Calculated properties

Crystal  Space group  System  Method  Remark  Result
AlCo6Mo  P-6m2  neutral vacant Co site (site 2 of 2), 24-atom supercell, elemental reference states  PET-OMat-S (machine-learned potential)  -  formation energy 1.7 eV
AgNiZn4  C2/m  -  GGA-PBEsol  -  bulk modulus 120 GPa
Ga3In3S2Te4  Cm  2D form, 2-layer  LDA  -  ionization energy 5.3 eV
Ge2Ni2Pd  Pm  (010) surface plane, d_slab = 12.9 Å  BLYP  -  work function 4.2 eV
CaMg5As4  P-3m1  -  r²SCAN+D4  -  harmonic mean of the directional hole effective masses 0.271 m_e
Co3RhRu3  R3m  (11-20) surface plane, d_slab = 3.9 Å  GGA-PBEsol  -  magnetic moment 0.6 Bohr magnetons per atom
BaCa3Pd  I4mm  Co at the Pd position, 1/5 substitution  HSE  doubtful: it includes the strain energy of another functional's geometry  ΔE_sub 3.2 eV
C4SiTaTi6  P-6m2  Sc at the Ta position, 1/4 substitution  GGA-PBEsol  -  DOS near E_F (about ±0.4 eV) 0.438 states/eV per atom
CuGe2Sr2  C2/m  (001) surface plane, d_slab = 9.9 Å  GGA-PBEsol  -  calculated energy band gap 0.0 eV
Ti3Nb2Ru5  P4/mmm  (110) surface, 6.5 Å film  HSE  -  work function 4.6 eV
CaGaSiZn2  -  (100)-oriented film, about 8 Å thick, orientation given in the ordered crystal's axes, with strontium in place of the outermost calcium  HSE  -  calculated energy band gap 0.0 eV
Pd2Sn4Sb  R-3m  Cu substituting for Pd, 1 in 8  HISS  -  DOS near E_F (about ±0.4 eV) 0.345 states/eV per atom